Simulation summary

the aqueous cleavage of the Si-O bond of Si(OH)3-OSi(OH)3 (a cluster model of SiO2) by water (helped by NH3), 3 further explicit waters, etchant at 1 mol/L, associative path
functional: PBE0-D3(BJ)/SMD//B3LYP-D4
remark: this method missed its lab check
G(reactant complex) − G(separated reactants) at 25 °C: -10.2 kJ mol⁻¹
ΔG at 25 °C from the separated reactants to the first transition state (Si–O bond formation with hydrogen transfer): 43.1 kJ mol⁻¹
ΔG(INT) vs. separated reactants (adduct, 25 °C): 33.6 kJ mol⁻¹
Gibbs free energy of TS2 (Si–O bond cleavage) relative to the separated reactants at 25 °C: 50.7 kJ mol⁻¹
relative Gibbs energy of the post-reaction complex (25 °C, separated reactants as zero): 5.5 kJ mol⁻¹

one copper atom on an unsupported 1H-NbS2 monolayer with a pair of sulfur vacancies stacked directly above one another in the two faces, where it lands
functional: rev-vdW-DF2
remark: the same calculation in r2SCAN+rVV10 missed its lab check
distance from the sheet's mid-plane: 1.60 Å